Simulation summary

According to DFT (r2SCAN), antiperovskite La₃InO(100) surface (remark: on the La2O side of (100), next to La) has an E_ads(dissociated N₂, adjacent fragments, r2SCAN) of -3.60 eV.